DFT results

formula & symmetry & functional & remark & enthalpy of mixing ΔH_mix from the Pm-3m end members CsPbBr3 and CsPbI3 [meV atom⁻¹] \\
\hline
CsPbI2Br perovskite & P4/mmm & SCAN & doubtful: the cell and its end members may not have kept one structure & 3.152 \\
Cs2Pb2I5Br & I4/mmm & PET-OMAD-S+D3(BJ) (machine-learned potential) & doubtful: the cell and its end members may not have kept one structure & 1.180 \\
cesium lead iodide dibromide (CsPbIBr2) & P4/mmm & r²SCAN & doubtful: the cell and its end members may not have kept one structure & 4.452 \\